Q: What does PET-MAD-S 1.6 (machine-learned potential) give for CdZn₃Se₂Te₂ in P3m1, trigonal?
A: The Hill shear modulus is 21.18 GPa, the VRH Young's modulus is 55.42 GPa, the C11 is 75.60 GPa, the C12 is 33.20 GPa, the C13 is 29.72 GPa and the C33 is 99.55 GPa.

Q: What does DFT-PBEsol give for BaSr2BPO3 in P63mc?
A: The Hill shear modulus is 34.65 GPa, the VRH Young's modulus is 85.68 GPa, the max. Γ phonon freq. (computed cell) is 1233 cm⁻¹, the E_mix (ref. Sr₃BPO₃ and Ba₃BPO₃, both P63/mmc) is -3.372 meV per atom, the VRH Poisson's ratio is 0.236 and the aggregate compressional wave velocity V_P is 4.839 km s⁻¹.

Task: estimate the rVV10 result for CaThIBr5 in P1.
Answer: Hill shear modulus 8.69 GPa, VRH Young's modulus 22.43 GPa, max. Γ phonon freq. (computed cell) 210.8 cm⁻¹, E_mix (ref. CaThI₆ and CaThBr₆, both C2/m) 1.482 meV per atom and VRH Poisson's ratio 0.290

Q: What does PET-OMat-S (machine-learned potential) give for Pb₆Se₃S₂ in C2/m, monoclinic?
A: The Hill shear modulus is 15.32 GPa, the VRH Young's modulus is 39.99 GPa, the max. Γ phonon freq. (computed cell) is 189.8 cm⁻¹, the E_mix (ref. Pb₆S₅ and Pb₆Se₅, both C2/m) is 5.727 meV per atom, the VRH Poisson's ratio is 0.305 and the aggregate compressional wave velocity V_P is 2.652 km s⁻¹.

Q: What does PET-MAD-S 1.6 (machine-learned potential) give for Zr2MoAu in P4/mmm?
A: The Hill shear modulus is 45.90 GPa, the VRH Young's modulus is 122.0 GPa, the C11 is 185.4 GPa, the C12 is 105.7 GPa, the C13 is 80.16 GPa and the C33 is 172.8 GPa.

Task: estimate the DFT-PBEsol result for Mg2AgGaS4 in I-42m.
Answer: Hill shear modulus 19.55 GPa, VRH Young's modulus 53.21 GPa, C11 81.13 GPa, C12 58.17 GPa and C13 55.53 GPa

Q: What does rVV10 give for NaSnGaF₆ in P3, trigonal?
A: The Hill shear modulus is 17.33 GPa, the VRH Young's modulus is 43.10 GPa, the C11 is 71.53 GPa, the C12 is 29.33 GPa and the C13 is 9.44 GPa.

Q: What does PET-MAD-S 1.6 (machine-learned potential) give for MgY₂ScC in P4/mmm, tetragonal?
A: The Hill shear modulus is 53.78 GPa, the VRH Young's modulus is 130.9 GPa, the C11 is 155.8 GPa, the C12 is 21.75 GPa, the C13 is 45.56 GPa and the C33 is 159.7 GPa.

Task: estimate the PET-MAD-S 1.6 (machine-learned potential) result for MgScAu₂ in P6₃/mmc, hexagonal.
Answer: Hill shear modulus 32.50 GPa, VRH Young's modulus 87.21 GPa, C11 146.7 GPa, C12 63.84 GPa, C13 58.13 GPa and C33 174.3 GPa

Q: What does DFT-PBEsol give for Mg4BiAsN6 in Cm?
A: The Hill shear modulus is 58.42 GPa, the VRH Young's modulus is 150.7 GPa, the VRH Poisson's ratio is 0.290, the aggregate compressional wave velocity V_P is 6.371 km s⁻¹ and the speed of sound (shear waves, polycrystal) is 3.465 km s⁻¹.

Task: estimate the SevenNet-l3i5 (machine-learned potential) result for Cu₃SbS₄ in P4̄3m, cubic.
Answer: Hill shear modulus 17.27 GPa, VRH Young's modulus 47.73 GPa, C11 80.64 GPa, C12 60.95 GPa, C44 25.14 GPa and VRH Poisson's ratio 0.382

Task: estimate the HISS result for aluminium niobate in P2/c, monoclinic.
Answer: Hill shear modulus 107.2 GPa, VRH Young's modulus 279.6 GPa, max. Γ phonon freq. (computed cell) 887.9 cm⁻¹, VRH Poisson's ratio 0.304, aggregate compressional wave velocity V_P 8.581 km s⁻¹ and speed of sound (shear waves, polycrystal) 4.556 km s⁻¹

Q: What does DFT-PBEsol give for AlB3N4 in P-43m?
A: The Hill shear modulus is 242.2 GPa, the VRH Young's modulus is 579.3 GPa, the C11 is 559.8 GPa, the C12 is 196.0 GPa and the C44 is 293.5 GPa.

Q: What does PET-OMat-S (machine-learned potential) give for ScTi₂InC in P4/mmm, tetragonal?
A: The Hill shear modulus is 91.69 GPa, the VRH Young's modulus is 221.1 GPa, the C11 is 275.8 GPa, the C12 is 66.61 GPa, the C13 is 49.11 GPa and the C33 is 249.5 GPa.

Q: What does PET-MAD-S 1.6 (machine-learned potential) give for Cd₂As₃P in C2, monoclinic?
A: The Hill shear modulus is 21.89 GPa, the VRH Young's modulus is 55.84 GPa, the max. Γ phonon freq. (computed cell) is 348.1 cm⁻¹, the E_mix (ref. CdAs₂ and CdP₂, both I4122) is 11.27 meV per atom, the VRH Poisson's ratio is 0.276 and the aggregate compressional wave velocity V_P is 3.630 km s⁻¹.

Q: What does DFT-PBEsol give for Sc₆Zn₂CO in Fm3̄m, cubic?
A: The Hill shear modulus is 73.49 GPa, the VRH Young's modulus is 178.3 GPa, the max. Γ phonon freq. (computed cell) is 559.4 cm⁻¹, the VRH Poisson's ratio is 0.213, the aggregate compressional wave velocity V_P is 6.911 km s⁻¹ and the speed of sound (shear waves, polycrystal) is 4.173 km s⁻¹.